Computed values

a free-standing (101) film of 5 cation layers cut from tetragonal (P42/nmc) ZrO2 (indexed on a 3.6 × 3.6 × 5.2 Å cell, with 2 H2O taken up on each face per 45 Å² cell) was studied in one-shot HSE06 on r2SCAN+rVV10 orbitals and geometries (remark: this method missed its lab check; sensitive to the arrangement of H; the k-mesh can miss a band edge), where its bulk-referenced ionization potential (average of the two surfaces) equals 7.69 eV.

Within r2SCAN+rVV10, a free-standing (011) film of 4 cation layers cut from polar orthorhombic (Pca21) HfO2 (polar axis c, bare) (remark: the same calculation in HSE06 missed its lab check; it may have no barrier to the lower form; only metastable; the k-mesh can miss a band edge) is found to have an ionization energy from the bulk VBM at the positive polar surface of 6.29 eV and an ionization energy from the bulk VBM at the negative polar surface of 6.97 eV.

an unsupported 4-cation-layer Hf0.5Zr0.5O2 (010) slab cleaved from the monoclinic P21/c phase (layered order with Hf and Zr each on every other plane, no surface passivation) was studied in one-shot HSE06 on r2SCAN+rVV10 orbitals and geometries (remark: not checked against measurements; the film left that phase as it relaxed, and what it became depends on the search; the k-mesh can miss a band edge), where its ionisation energy I (mean of top and bottom faces) equals 9.14 eV, its depth of the conduction band minimum below the vacuum level, averaged over both faces equals 3.54 eV and its theoretical band gap (counting any surface states) equals 5.60 eV.